Within PET-OMAD-S (machine-learned potential), Al₃Ga₃In₂N₈ (No. 6) is found to have a formation energy of -0.7 eV/atom.
CsGeI₃ (No. 127) was studied in PET-OMat-S (machine-learned potential), where its formation energy equals -0.9 eV/atom.